First-principles data

Crystal; Functional; Remark; Result
TiN(001) in contact with quartz-type SiO2(0001); r2SCAN+rVV10 with HSE06 band edges; -; Ec − EF at the interface 0.706 eV
hexagonal Pm(0001) contact to hexagonal AlN(0001)A, fit 2; r2SCAN+rVV10 with HSE06 band edges; "this method failed a lab check: a barrier's change between two metals on one substrate; 4f levels left out"; "Ec − EF at the interface 2.99 eV; EF − Ev at the interface 2.65 eV"
cubic Al(100) contact to orthorhombic InSbS3(001); r2SCAN+rVV10 with HSE06 band edges; this method failed a lab check: a barrier's change between two metals on one substrate; "Ec − EF at the interface 0.710 eV; EF − Ev at the interface 1.44 eV"
orthorhombic Ni2Si(001) contact to cubic AlSb(110); r2SCAN+rVV10 with HSE06 band edges; this method failed a lab check: a barrier's change between two metals on one substrate; "Ec − EF at the interface 0.865 eV; EF − Ev at the interface 0.689 eV"
trigonal NiTe2(0001) contact to hexagonal BN(0001); r2SCAN+rVV10 with HSE06 band edges; this method failed a lab check: a barrier's change between two metals on one substrate; "Ec − EF at the interface 3.29 eV; EF − Ev at the interface 2.22 eV"
R-3m SrSn2As2(0001) on R-3 ZnSnF6(01-12); r2SCAN+rVV10 with HSE06 band edges; this method failed a lab check: a barrier's change between two metals on one substrate; "Ec − EF at the interface 0.0939 eV; EF − Ev at the interface 6.23 eV"
cubic Ti3AlC(100) contact to tetragonal Zn3P2(001); r2SCAN+rVV10 with HSE06 band edges; this method failed a lab check: a barrier's change between two metals on one substrate; "Ec − EF at the interface 0.177 eV; EF − Ev at the interface 0.994 eV"
CdS(10-10)–Ni2Si interface; r2SCAN with HSE06 band edges; "this method failed a lab check: a barrier's change between two contacts on one III–V crystal; this method failed a lab check: a barrier's change between two nitrides or other such compounds on Si or Ge"; "Ec − EF at the interface 0.361 eV; EF − Ev at the interface 1.80 eV"